We ran PET-OMat-S (machine-learned potential) on V substituting for Nb in NbMoRu2 (P4/mmm) (1 in 8) and found that its substitution energy E_sub is -0.07 eV.

When Ag substituting for Pb (next to 2 S and 4 Se) in Pb2SSe (P4mm) (1 in 16) is calculated with MACE-MPA-0 (machine-learned potential), the substitution energy E_sub is 1.01 eV.